First-principles data

Br adsorbed on clean Al(111), coverage 4.8 nm⁻² (cell area 0.83 nm²) was studied in r²SCAN+rVV10 (remark: a rebuilt layer, which a real surface needn't reach; from a provisional projection), where its mean Br-Al ICOHP (added Br bonded to 2 Al) equals -3.73 eV and its mean Br-Al bond order ICOBI (added Br bonded to 2 Al) equals 0.53.